Task: estimate the DFT (PBE) result for ordered Sc0.5Ga0.5N (space group P4/mmm) (same cell size and shape as ScInN2).
Answer: bulk modulus 101 GPa

Task: estimate the GFN1-xTB (tight binding) result for a sheet of WSSe (+1% biaxial strain in its plane).
Answer: calculated band gap 1.97 eV

Task: estimate the DFT (PBEsol) result for Nb2O5 (space group Pmmn) (ε_[001] = +1%, uniaxial).
Answer: lowest optical phonon at the zone centre (negative if imaginary) 38.38 cm⁻¹

Task: estimate the DFT (PBE) result for CuO (space group P42/mmc) (ε_[100] = +2%, uniaxial).
Answer: density of states within about 0.2 eV of the Fermi level 0.557 states/eV per atom, mean Fermi velocity 2.956 10⁵ m/s, energy relative to the unstrained cell 1.976 meV/atom and uniaxial stress, positive in tension 2.909 GPa